- Y2TaNbO8 in C222: DFT (PBE) (remark: doubtful: it includes the strain energy of another functional's geometry) YNbO4–YTaO4 mixing energy (I-4m2 endmembers as reference) 0.301 meV per atom